Simulation summary

Cu2SnTe2Se (Imm2), (112) surface by r2SCAN+rVV10 => surface energy 0.50 J/m2
Ag2GaBSe4 (I-4), (121) slab by r2SCAN => surface energy 0.41 J/m2